Calculated properties

monoclinic La$_{2}$CdIrO$_{6}$ [P2$_{1}$/c] by r2SCAN → nearest-neighbour bond length d(Ir–O) 2.00 Å, nearest-neighbour bond length d(Cd–O) 2.24 Å, nearest-neighbour bond length d(La–O) 2.39 Å
rhombohedral YScIn$_{2}$O$_{6}$ [R3] by r2SCAN → nearest-neighbour bond length d(Sc–O) 2.10 Å, nearest-neighbour bond length d(In–O) 2.12 Å, nearest-neighbour bond length d(Y–O) 2.20 Å
triclinic Sc(OH)I$_{2}$·5H$_{2}$O [P-1] by r2SCAN+rVV10 → nearest-neighbour bond length d(O–H) 0.97 Å, nearest-neighbour bond length d(Sc–O) 2.06 Å, nearest-neighbour bond length d(H–I) 2.47 Å
tetragonal CaPdAgAu [I-4m2] by r2SCAN → nearest-neighbour bond length d(Ca–Au) 2.97 Å, nearest-neighbour bond length d(Ca–Pd) 2.97 Å, nearest-neighbour bond length d(Pd–Ag) 2.97 Å